Task: estimate the HSE06 hybrid DFT result for interstitial O near the interface of amorphous HfO2 on amorphous Al2O3 (1.7 Å into the amorphous Al2O3 from interface 1, bonded to 2 Al + 1 Hf at charge +2, bonded to 3 Al at charge -2) (remark: one site in one model; its depth differs with its charge; this method missed its lab check).
Answer: Fermi-contact term A_iso for O-17, atom of highest spin density, q = -1 -58.8 MHz